Calculations on a neutral gallium-on-palladium antisite defect (Ga_Pd) in tetragonal Ga2PdPtCa in P4/nmm, #129 (30-atom cell, from the pure elements) with DFT-PBEsol yield a formation enthalpy of 1.03 eV.
Calculations on a neutral cobalt-on-nickel antisite defect (Co_Ni) in orthorhombic NiCoTi2Si2 in Pmc21, #26 (24-atom cell, from the pure elements) with r²SCAN+rVV10 (remark: doubtful: it includes the strain energy of another functional's geometry) yield a formation enthalpy of 0.27 eV.